Calculated properties

[r2SCAN+rVV10] zinc blende AlN with Ca on 12.5% of the cation sites and compensating vacancies on 4.17% of the N sites, stress-free, one quasi-random Al42Ca6N46 cell (remark: not checked against measurements): ΔE relative to wurtzite = 110.9 meV per formula unit
[DFT-LDA] rock salt AlN with As on 2.08% of the anion sites, stress-free, Al48N47As cell (remark: the same calculation in r2SCAN+rVV10 missed its lab check): ΔE relative to wurtzite = 257.4 meV per formula unit
[r2SCAN+rVV10] zinc blende GaN co-doped with 4.17% Ca and 4.17% Ge on the cation sites, stress-free, one quasi-random Ga44Ca2Ge2N48 cell (remark: not checked against measurements): ΔE relative to wurtzite = 28.4 meV per formula unit
[r2SCAN+rVV10] rock salt ZnO with La on 12.5% of the cation sites and compensating vacancies on 6.25% of the cation sites, stress-free, one quasi-random Zn39La6O48 cell (remark: this method missed its lab check): ΔE relative to wurtzite = 122.4 meV per formula unit
[GGA-PBEsol] cadmium-doped zinc blende ZnS, 8.33 at.% on the cation sublattice, stress-free, one quasi-random Zn44Cd4S48 cell (remark: not checked against measurements): ΔE relative to wurtzite = -5.2 meV per formula unit
[r²SCAN] zinc blende AlN with Mg on 8.33% of the cation sites and V on 4.17% of the cation sites, stress-free, one quasi-random Al42Mg4V2N48 cell (remark: not checked against measurements): ΔE relative to wurtzite = 91.5 meV per formula unit
[HSE06 on r2SCAN+rVV10 geometries] silicon-doped zinc blende Zn0.67Mg0.33O, 2.08% of cation sites, with vacancy compensation on 2.08% of cation sites, stress-free, one quasi-random Zn30Mg16SiO48 cell (remark: not checked against measurements): ΔE relative to wurtzite = 31.9 meV per formula unit
[r2SCAN+rVV10] Zn/Ge co-substituted GaN in the layered hexagonal phase, kept flat, with cation-site fractions of 25% and 25%, respectively, stress-free, one quasi-random Ga24Zn12Ge12N48 cell (remark: not checked against measurements): ΔE relative to wurtzite = 457.6 meV per formula unit
[r²SCAN] layered hexagonal (held flat) AlN with Mg on 12.5% of the cation sites and Hf on 12.5% of the cation sites, with the dopants confined to every second basal plane, stress-free, Al36Mg6Hf6N48 cell (remark: not checked against measurements): ΔE relative to wurtzite = 149.3 meV per formula unit
[r2SCAN+rVV10] rock salt AlN with P on 2.08% of the anion sites, stress-free, Al48PN47 cell (remark: this method missed its lab check): ΔE relative to wurtzite = 350.3 meV per formula unit
[HSE06 on r2SCAN+rVV10 geometries] zinc blende AlN co-doped with 4.17% In and 4.17% La on the cation sites, stress-free, one quasi-random Al44In2La2N48 cell (remark: not checked against measurements): ΔE relative to wurtzite = 46.3 meV per formula unit
[DFT-LDA] zinc blende ZnO co-doped with 25% Li and 25% Ga on the cation sites, stress-free, one quasi-random Zn24Li12Ga12O48 cell (remark: not checked against measurements): ΔE relative to wurtzite = 12.1 meV per formula unit
[HSE06 on r2SCAN+rVV10 geometries] ZnO with 12.5% cation-site Ga doping compensated by 6.25% cation-site vacancies in the layered-hexagonal (h-BN-type) phase, layers held planar, stress-free, one quasi-random Zn39Ga6O48 cell (remark: not checked against measurements): ΔE relative to wurtzite = 87.1 meV per formula unit
[GGA-PBEsol] zinc blende Al0.75Sc0.25N co-doped with 2.08% Mg and 2.08% Zr on the cation sites, stress-free, one quasi-random Al34Sc12ZrMgN48 cell (remark: not checked against measurements): ΔE relative to wurtzite = 103.7 meV per formula unit
[GGA-PBEsol] rock salt ZnO with Ga on 8.33% of the cation sites and compensating vacancies on 4.17% of the cation sites, stress-free, one quasi-random Zn42Ga4O48 cell (remark: the same calculation in r2SCAN+rVV10 missed its lab check): ΔE relative to wurtzite = 168.0 meV per formula unit
[HSE06 on r2SCAN+rVV10 geometries] tin-doped rocksalt Zn0.67Mg0.33O, dopant site fraction 4.17%, compensating cation-vacancy site fraction 4.17%, stress-free, one quasi-random Zn28Mg16Sn2O48 cell (remark: the same calculation in r2SCAN+rVV10 missed its lab check): ΔE relative to wurtzite = 43.7 meV per formula unit
[r²SCAN] Zn/Si co-substituted Al0.67Sc0.33N in the layered hexagonal phase, kept flat, with cation-site fractions of 8.33% and 8.33%, respectively, stress-free, one quasi-random Al24Sc16Si4Zn4N48 cell (remark: not checked against measurements): ΔE relative to wurtzite = 125.1 meV per formula unit
[GGA-PBEsol] layered hexagonal (held flat) Zn0.67Mg0.33O with Se on 8.33% of the anion sites, stress-free, one quasi-random Zn32Mg16O44Se4 cell (remark: not checked against measurements): ΔE relative to wurtzite = 110.9 meV per formula unit
[r2SCAN+rVV10] cubic rocksalt (B1) AlN with zinc and molybdenum substituting 25% and 8.33% of the cations, respectively, stress-free, one quasi-random Al32Zn12Mo4N48 cell (remark: this method missed its lab check; an electronic state is unsure; a structure has almost no gap, so the k-mesh may be too coarse): ΔE relative to wurtzite = 308.5 meV per formula unit
[GGA-PBEsol] aluminum-doped zinc blende Zn0.67Mg0.33O, 4.17% of cation sites, with vacancy compensation on 2.08% of cation sites, stress-free, one quasi-random Zn29Mg16Al2O48 cell (remark: not checked against measurements): ΔE relative to wurtzite = 31.2 meV per formula unit
[GGA-PBEsol] Li/Zr co-substituted GaN in the layered hexagonal phase, kept flat, with cation-site fractions of 12.5% and 25%, respectively, stress-free, one quasi-random Ga30Zr12Li6N48 cell (remark: not checked against measurements): ΔE relative to wurtzite = 129.4 meV per formula unit
[r2SCAN+rVV10] zinc blende ZnS with Cd on 50% of the cation sites, stress-free, one quasi-random Zn24Cd24S48 cell (remark: not checked against measurements): ΔE relative to wurtzite = -3.0 meV per formula unit
[r2SCAN+rVV10] Be/Ti co-substituted AlN in the layered hexagonal phase, kept flat, with cation-site fractions of 8.33% and 8.33%, respectively, stress-free, one quasi-random Al40Be4Ti4N48 cell (remark: not checked against measurements): ΔE relative to wurtzite = 159.4 meV per formula unit
[r²SCAN] cubic rocksalt (B1) ZnO with lithium and yttrium substituting 8.33% and 8.33% of the cations, respectively, stress-free, one quasi-random Zn40Li4Y4O48 cell (remark: the same calculation in r2SCAN+rVV10 missed its lab check): ΔE relative to wurtzite = 107.3 meV per formula unit
[DFT-LDA] cubic rocksalt (B1) AlN with boron and gadolinium substituting 4.17% and 4.17% of the cations, respectively, stress-free, one quasi-random Al44B2Gd2N48 cell (remark: the same calculation in r2SCAN+rVV10 missed its lab check): ΔE relative to wurtzite = 278.9 meV per formula unit
[GGA-PBEsol] rock salt-type ZnO:Mn (33.3% of cations), stress-free, one quasi-random Zn32Mn16O48 cell (remark: the same calculation in r2SCAN+rVV10 missed its lab check; an electronic state is unsure; a structure has almost no gap, so the k-mesh may be too coarse): ΔE relative to wurtzite = 160.3 meV per formula unit
[HSE06 on r2SCAN+rVV10 geometries] cubic rocksalt (B1) GaN with strontium and titanium substituting 4.17% and 4.17% of the cations, respectively, stress-free, one quasi-random Ga44Sr2Ti2N48 cell (remark: the same calculation in r2SCAN+rVV10 missed its lab check): ΔE relative to wurtzite = 848.9 meV per formula unit
[GGA-PBEsol] rocksalt (RS) ZnO supercell with 8.33 substitutional Li atoms per 100 cation sites and 4.17 compensating vacancies per 100 O sites, stress-free, one quasi-random Zn44Li4O46 cell (remark: the same calculation in r2SCAN+rVV10 missed its lab check): ΔE relative to wurtzite = 154.7 meV per formula unit
[r²SCAN] cubic rocksalt (B1) AlN with strontium and titanium substituting 8.33% and 8.33% of the cations, respectively, stress-free, one quasi-random Al40Sr4Ti4N48 cell (remark: the same calculation in r2SCAN+rVV10 missed its lab check): ΔE relative to wurtzite = 419.3 meV per formula unit
[HSE06 on r2SCAN+rVV10 geometries] silicon-doped rocksalt ZnO, dopant site fraction 4.17%, compensating cation-vacancy site fraction 4.17%, stress-free, one quasi-random Zn44Si2O48 cell (remark: the same calculation in r2SCAN+rVV10 missed its lab check): ΔE relative to wurtzite = 216.2 meV per formula unit
[r²SCAN] layered hexagonal (held flat) AlN with Y on 16.7% of the cation sites, with the dopants filling whole columns along c, stress-free, Al40Y8N48 cell (remark: not checked against measurements): ΔE relative to wurtzite = 311.3 meV per formula unit
[r²SCAN] Li/Ta co-substituted GaN in the layered hexagonal phase, kept flat, with cation-site fractions of 16.7% and 16.7%, respectively, stress-free, one quasi-random Ga32Li8Ta8N48 cell (remark: not checked against measurements): ΔE relative to wurtzite = 173.6 meV per formula unit